We ran LDA on NbPtAg$_3$Pd (#12) and found that its calculated energy gap is 0.00 eV.